First-principles data

| formula | symmetry | theory | result |
|---|---|---|---|
| BaCu(PO4)F | P212121 | DFT-r2SCAN | root mean square displacement (RMSD) of F along the crystallographic a axis at 298 K 0.134 Å; rms vibrational amplitude of F in the b direction at 298 K 0.091 Å; rms displacement of F along c at 298 K 0.101 Å |
| Er₆CoBr₁₀ | P1̄ | r²SCAN+rVV10 | root mean square displacement (RMSD) of Er along the crystallographic a axis at 298 K 0.100 Å; rms vibrational amplitude of Er in the b direction at 298 K 0.103 Å; rms displacement of Er along c at 298 K 0.103 Å; root mean square displacement (RMSD) of Co along the crystallographic a axis at 298 K 0.087 Å; rms vibrational amplitude of Co in the b direction at 298 K 0.088 Å; rms displacement of Co along c at 298 K 0.088 Å |
| Zn₃InAlO₆ | R3m | DFT-r2SCAN | rms displacement of O along c at 298 K 0.073 Å; rms displacement of O perpendicular to c at 298 K 0.076 Å |
| BiMg2FeO6 | R3 | r²SCAN+U | rms displacement of Bi along c at 298 K 0.057 Å; rms displacement of Bi perpendicular to c at 298 K 0.055 Å; rms displacement of Mg along c at 298 K 0.075 Å; rms displacement of Mg perpendicular to c at 298 K 0.070 Å; rms displacement of Fe along c at 298 K 0.066 Å; rms displacement of Fe perpendicular to c at 298 K 0.063 Å |